First-principles data

black dioptase (copper metasilicate) (double counting: following, bands: pbesol, kelvin: 600) was studied in PBEsol+DMFT at 600 K, where its proportion of states on the magnetic ions at the poorer edge of the DMFT band gap, defined as 0 if the gap is absent or set by a broad band equals 44 %.

orthorhombic CoFeMn [Cmcm, No. 63] was studied in r2SCAN meta-GGA, where its computed band gap equals 0.00 eV.

Mn3Ni2N [P4132] was studied in r2SCAN meta-GGA, where its maximum local moment m_max equals 3.15 Bohr magnetons, its net magnetization equals 0.86 T, its magnitude of the spin polarisation P at the Fermi energy equals 24 % and its FM stabilisation energy against the most favourable competing order equals -39 meV per magnetic atom.

Zn3Sb2P4 [P-1] was studied in r²SCAN+rVV10, where its average volume per atom equals 22.9 A^3/atom.

Within r2SCAN meta-GGA, orthorhombic TaZrInN4 [Pnma, No. 62] is found to have a volumetric mass density of 8.73 g/cm^3 and an energy of cohesion of 5.98 eV atom⁻¹.

monoclinic HfMn2Se4 [C2/m, No. 12] was studied in r²SCAN+rVV10, where its E_form equals -1.13 eV atom⁻¹.

Within r²SCAN+DMFT at 600 K with a fixed double counting, paramagnetic, trigonal Co9Ta2Si [P-3m1, No. 164] (double counting: fixed, bands: r2scan, kelvin: 600) is found to have an energy gap from paramagnetic DMFT of 0.0 eV, a ratio of the DMFT effective mass to the band mass of 1.43, a maximum single-axis long-lived local moment of the paramagnetic phase from DMFT of 0.21 Bohr magnetons and a largest instantaneous local magnetic moment along one axis from DMFT of 1.42 Bohr magnetons.

Within r2SCAN meta-GGA, TaOs [Pm-3m] is found to have an average volume per atom of 15.9 A^3/atom.